We ran GGA-PBE on the neutral point defect Cu_i in Pb2SnO3 (P21/m) (24-atom supercell, elemental reference states) (remark: doubtful: it includes the strain energy of another functional's geometry) and found that its defect formation energy is 2.20 eV.
When SnPtS2Se2 (P2/m) is calculated with r²SCAN+D3(BJ), the harmonic average of the effective mass of holes over crystal directions is 0.534 m_e.
We ran GGA-PBEsol on InGaPSb (R3m) and found that its cell parameter a is 4.213 Å, its lattice parameter c is 21.12 Å, its theoretical density is 5.174 g/cm3, its mean nearest-neighbour distance is 2.552 Å and its closest atom–atom distance is 2.512 Å.
We ran GGA-PBEsol on the (010) surface of monoclinic ZrO2 (P21/c) (10.4 Å film) and found that its IP is 3.60 eV.
When the point defect Si_Ge (next to 3 Ag and 6 Sc) in ScAgGe (P-62m) (site fraction 1/9) is calculated with GGA-PBEsol, the cell parameter a is 6.801 Å, the lattice parameter c is 3.997 Å, the average bond length at the dopant site (9 nearest neighbors) is 2.744 Å and the relative variation of the volume per atom is -0.352 %.
We ran r²SCAN on a neutral Th interstitial in ThAl2 (P6/mmm) (36-atom cell, Al-rich) and found that its defect formation energy is 6.45 eV.
When a sheet of 1T-HfS2 (P-3m1) (5 layers) is calculated with HSE06@PBE, the computed band gap E_g is 1.88 eV. Measurements on bulk HfS2 (P-3m1) find a band gap of 1.96 eV (indirect).
When a (1 1 0)-oriented surface of W2MoSi6 (C2/m) (8.5 Å thick film) is calculated with revPBE, the electron work function is 4.51 eV.
We ran GGA-PBEsol on a (0 1 0)-oriented surface of VNbO4 (P21/c) (7.1 Å thick film) and found that its DOS within ~0.2 eV of E_F is 0.556 states/eV per atom, its spin polarization near E_F is 67.18 % and its largest atomic spin magnetic moment is 1.224 μ_B.
When Cu substituting for Zr in HfZrO4 (Cmmm) (1 in 4) is calculated with r²SCAN (remark: doubtful: the moment doesn't fit the electron count, so bands are partly filled on this k-mesh), the total magnetization of the cell is 2.259 μ_B and the largest atomic spin magnetic moment is 0.870 μ_B.
When Li2Zn2PAs (R3m) is calculated with PET-OMat-S (machine-learned potential), the C44 is 48.07 GPa, the ν_H is 0.171, the polycrystalline longitudinal sound velocity is 5.513 km/s, the S-wave velocity of the polycrystalline material is 3.475 km/s and the Debye temperature from elastic wave velocities is 444.5 K.
When a 2D form of BiSbSe3 (R3m) (number of layers: 1) is calculated with HSE, the computed band gap E_g is 1.21 eV.
When InAlO3 (R3c) is calculated with GGA-PBEsol, the average electron effective mass is 0.28 m_e.
When a (0001)-oriented surface of alpha-quartz GeO2 (P3221) (9.4 Å thick film) is calculated with HSE06@PBE, the IP is 9.48 eV.
We ran PET-OMAD-S (machine-learned potential) on a (0001)-oriented surface of beta-Si3N4 (P63/m) (4.4 Å thick film) and found that its specific surface energy is 2.96 J m⁻². In experiments on Si3N4 (phase not stated), the mean surface energy is 1.8 J/m² (clean powder surface).
When a (100)-oriented film of VO2 (approximately 9 Å thick, with Se on the outermost O sites) is calculated with GGA-PBE, the mean nearest-neighbour distance is 1.942 Å, the vertical distance between the top and bottom atoms is 10.34 Å and the distance from a substituted site to the nearest host atom in the film is 2.439 Å.
When a (10-10)-oriented surface of Cd3Se2Te (P63mc) (11.4 Å thick film) is calculated with GGA-PBEsol, the EA is 4.44 eV.
We ran DFT-LDA on Ge4Se3S (Pm) and found that its average electron effective mass is 0.23 m_e.
When Sb4S3Te3 (Cm) is calculated with DFT-LDA (remark: doubtful: it includes the strain energy of another functional's geometry), the formation enthalpy is -0.19 eV per atom.
We ran DFT-LDA on Cd2STe (P3m1) and found that its cell parameter a is 4.305 Å and its lattice parameter c is 7.084 Å.
We ran DFT-LDA on a 2D form of Sn3ZnO4 (Pmm2) (number of layers: 1) (remark: doubtful) and found that its EA is 2.71 eV.
We ran vdW-DF on a neutral Pd vacancy in Sr2PdO3 (Immm) (under +3.6% of biaxial strain in the (001) plane, 30-atom cell, from the pure elements) (remark: doubtful: it includes the strain energy of another functional's geometry) and found that its defect formation energy is 1.87 eV.
We ran r²SCAN+D4 on a 2D form of In2TeSe (R3m) (2L) (remark: doubtful) and found that its EA is 4.13 eV.
When the neutral point defect V_Ga in In3GaSe4 (P3m1) (32 atoms/cell) is calculated with PBE+D3(BJ) (remark: doubtful: the moment doesn't fit the electron count, so bands are partly filled on this k-mesh), the computed HOMO-LUMO gap is 0.000 eV.
When ScInAlN3 (P3m1) is calculated with GGA-PBE, the static ε_r is 37.2.
We ran HSE on Si3Ge2Sn (P3m1) and found that its computed min. direct gap is 0.716 eV.
We ran PET-MAD-S 1.6 (machine-learned potential) on HgZnSeTe (P3m1) and found that its formation enthalpy is -0.45 eV per atom.
We ran GGA-PBEsol on HfSnS4 (Imma) and found that its harmonic average of the effective mass of holes over crystal directions is 0.320 m_e.
We ran BLYP on a (1 1 0)-oriented surface of monoclinic Nb6C5 (13.5 Å thick film) and found that its computed band gap E_g is 0.00 eV. In experiments on bulk Nb6C5 (phase not stated), the band gap is 0 eV (a metal, no gap).
When the point defect Cl_Se (next to 1 Pt and 2 Zr) in a sheet of ZrPtS2Se2 (25% Cl-doped) is calculated with SCAN (remark: doubtful), the electron work function is 6.02 eV.
When TiCuAl4 (I-4m2) is calculated with GGA-PBE, the DOS within ~0.4 eV of E_F is 0.449 states/eV per atom.
When wurtzite MgS (P63mc) is calculated with GGA-PBEsol, the G_H is 17.84 GPa, the modulus of elasticity (Hill average) is 48.56 GPa, the C11 is 85.17 GPa, the C12 is 50.40 GPa, the C13 is 44.15 GPa and the C33 is 78.07 GPa.